Calculated properties

Compound, System, Method, Remark, Ir 4f7/2 core-level binding energy relative to EF (calibrated against one experimental peak) [eV], Ir 4f7/2 CLS relative to the substrate component [eV], "Ir 4f7/2 CLS in the initial-state approximation, relative to the substrate peak [eV]", Final-state contribution to the Ir 4f7/2 core-level shift relative to the substrate peak [eV]
bare (111)-oriented iridium surface, "surface Ir atom (bonded to H and 9 Ir; level with the adsorbate-free surface's top heavy atom; one of 2 alike) beside reacted SiH2Cl2 (split into Cl2Si (on Ir) and 2 × H (on Ir)), adsorbate coverage of 0.98 per nm²", r2SCAN ΔSCF on r2SCAN+rVV10 geometries, "its lab check passed, but had no case like this; other products may be lower", 60.37, -0.44, -0.46, 0.02